DFT results

- tetragonal Ag₂F₆Rh (space group No. 136): DFT (r2SCAN) (ρλ)_max (worst transport axis) 134 ×10⁻¹⁶ Ω m², spin polarization of the current -100 %
- orthorhombic La₂Sc₃Si₄ (space group No. 62): DFT (r2SCAN) ħω_p 1.45 eV, v_F,rms 1.56 ×10⁵ m/s, ρ_0λ product 39.7 ×10⁻¹⁶ Ω m², minimum unscreened plasma frequency 1.24 eV, ω_p,max 1.62 eV, ρλ product along the best axis 34.0 ×10⁻¹⁶ Ω m²
- monoclinic NpRb₂S₄Y (space group No. 10): r2SCAN+rVV10 shifted to the HSE06 gap RI (long-wavelength limit) 2.20, clamped-ion dielectric permittivity ε(∞) 4.84, 589 nm refractive index 2.49, optical anisotropy Δn in the long-wavelength limit 0.200, birefringence at 589 nm 0.559, E_onset (direct absorption, α = 1/μm) 2.12 eV
- YbGaAl (space group P63/mmc): DFT (r2SCAN) ΔH_f -0.54 eV per atom
- monoclinic Eu₃O₈V₂ (space group No. 5): DFT (r2SCAN) total magnetic moment per atom 1.62 μB/atom
- LiV(PO4)F (space group P-1): r2SCAN+U shifted to the HSE06 gap RI (long-wavelength limit) 1.70, clamped-ion dielectric permittivity ε(∞) 2.88, 589 nm refractive index 1.72, optical anisotropy Δn in the long-wavelength limit 0.100, birefringence at 589 nm 0.111, Abbe number 34
- Cu5ZnP (space group P4/mmm): DFT (r2SCAN) mean Bader atomic volume of copper 12.1 Å³, mean Bader atomic volume of zinc 12.3 Å³, mean Bader atomic volume of phosphorus 15.1 Å³
- monoclinic AuCl₆HgTl₂ (space group No. 12): r2SCAN+rVV10 shifted to the HSE06 gap refractive index n along [010] at λ = 589 nm 1.55, refractive index at 57° from [001] at a wavelength of 589 nm 2.07, RI at 589 nm (vibration direction 28° from a) 2.20
- monoclinic Al₆MgZn₂ (space group No. 12): DFT (r2SCAN) 3d-projected electron count per Zn site in the occupied bands 9.9, occupied Zn 3d band center relative to the Fermi level -7.84 eV, 3p-projected electron count per Al site in the occupied bands 2.4, occupied Al 3p band center relative to the Fermi level -4.27 eV
- rhombohedral Na₈O₁₈Si₇ (space group No. 166): DFT (r2SCAN) B_0 131 GPa
- orthorhombic Ba₅O₄S₈V₂ (space group No. 64): r2SCAN shifted to the HSE06 gap refractive index n_a at 589 nm 2.66, refractive index n along [010] at λ = 589 nm 2.38, RI at 589 nm (along c) 2.21
- CdInPuBr6 (space group P-31c): r2SCAN+rVV10 magnitude of the Pu spin magnetic moment with spin-orbit coupling 4.65 μ_B, total spin moment (SOC included) 4.86 μB per formula unit